Simulation summary

| compound | space group | case | theory | average effective mass of holes with the HSE06 hybrid functional [m0] |
|---|---|---|---|---|
| ZnBeS2 | Pna21 | - | HSE06 with spin-orbit coupling where it matters, averaged at 300 K, over all directions | 1.06 |
| AgBeAlTe3 | P21 | carriers: holes | HSE06 with spin-orbit coupling where it matters, averaged at 300 K, over all directions | 0.55 |